At the DFT (r2SCAN) level, Ir$_2$CuSi [Fm-3m] shows an imaginary part of the interband dielectric function at 0.5 eV of 15, an imaginary part of the interband dielectric function at 0.75 eV of 16, an imaginary part of the interband dielectric function at 1 eV of 14, an imaginary part of the interband dielectric function at 1.25 eV of 15, an imaginary part of the interband dielectric function at 1.5 eV of 20 and an imaginary part of the interband dielectric function at 2 eV of 17.
According to DFT (r2SCAN), Na$_3$AgS$_2$ [Ibam] has a stiffness matrix element C$_{44}$ of 13.3 GPa, a stiffness matrix element C$_{55}$ of 14.6 GPa and a stiffness matrix element C$_{66}$ of 23.6 GPa.
According to r²SCAN+rVV10, ReH$_2$Br$_6$ [P2$_1$/c] has a m$_h$* at 12° from [10−1] of 5.3 m0, a b-axis hole effective mass of 9.5 m0 and a m$_h$* at 31° from [101] of 11 m0.
According to DFT (r2SCAN), ordered Cd$_{0.5}$Zn$_{0.5}$S$_2$C$_2$N$_2$ [I-4] has a shear modulus of elasticity of 4.4 GPa, a Young modulus of 11.4 GPa, a Poisson ratio of 0.28, a ρ$_{calc}$ of 2.42 g/cm^3, a bulk modulus under hydrostatic loading of 5.7 GPa and an A$_U$ of 4.1.
At the r²SCAN+U level, YAg3Co4O12 [Im-3] shows a pressure coefficient of the band gap dE_g/dP of 5.7 meV/GPa, a calculated band gap volume deformation potential of -1.32 eV, a calculated rate of change of the minimum vertical gap with the natural logarithm of volume of -1.15 eV and a bulk modulus under hydrostatic loading of 232 GPa.
According to r²SCAN+rVV10, PdTaF$_6$ [C2/m] has a pressure coefficient of the band gap dE_g/dP of -28.5 meV/GPa, a calculated band gap volume deformation potential of 0.62 eV, a calculated rate of change of the minimum vertical gap with the natural logarithm of volume of 0.48 eV, a slope of ln(magnetic moment) vs. ln(volume) of 0.08 and a bulk modulus under hydrostatic loading of 21.9 GPa.
At the DFT (r2SCAN) level, FeV2S4 [P1] shows a b-axis hole effective mass of 0.85 m0, an effective mass of holes at 3° to the bc-plane normal of 6.9 m0 and a hole effective mass at 3° from the c* axis of 14 m0.
According to r²SCAN+rVV10, RbBiZnTe$_3$ [P2$_1$/m] has a Rb-site V$_{zz}$ of -0.99 ×10²¹ V/m², an EFG asymmetry (Rb) of 0.43, a magnitude of the Rb quadrupole coupling constant of 3.19 MHz, a maximum rubidium nuclear quadrupole resonance (NQR) frequency of 1.64 MHz, a Bi-site V$_{zz}$ of -6.30 ×10²¹ V/m² and an EFG asymmetry (Bi) of 0.51.